Simulation summary

Calculations on NbTaY₂O₈ in No. 3 with PBEsol yield a GH of 72.55 GPa, a modulus of elasticity (Hill average) of 189.0 GPa, a highest zone-center phonon frequency of the computed cell of 799.5 1/cm, a Poisson's ratio (Voigt–Reuss–Hill average) of 0.303, an aggregate compressional wave velocity VP of 6.208 km/s and a vt (polycrystal) of 3.303 km/s. Calculations on neutral Ru(Zn) (site 3 of 4) in Zn₉CuRu₂ in No. 123 (48-atom supercell, referenced to the pure elements) with r2SCAN+SOC (remark: doubtful: it includes the strain energy of another functional's geometry) yield a defect formation enthalpy ΔHf of 1.35 eV. With HSE06, we obtain for a (001) slab of NbTa₄C₄ in No. 87 (film thickness 4.4 Å) a calculated electronic band gap of 0.00 eV. With r2SCAN, we obtain for CuRh₂Zr in No. 123 an a-axis lattice constant of 4.015 Å and a c of 3.661 Å. With LDA, we obtain for Zr(Cu) in chalcopyrite GaCuS₂ in No. 122 (sublattice concentration 1/8) (remark: doubtful: the moment doesn't fit the electron count, so bands are partly filled on this k-mesh) a total spin moment ms of the cell of 1.564 μB and a largest atomic spin magnetic moment of 0.511 μB. Calculations on Ag₄Ca₄Te₄I₃Cl in No. 8 with rev-vdW-DF2 yield an electron effective mass m* of 0.26 m_0. Calculations on Zn₂Pt₂Ti in No. 12 with HSEsol yield a N(E) within ~0.2 eV of EF of 0.346 states/eV per atom. Calculations on a (110) slab of Al₂CuNi₃ in No. 123 (film thickness 6.1 Å) with MS-B86bl yield a calculated electronic band gap of 0.00 eV.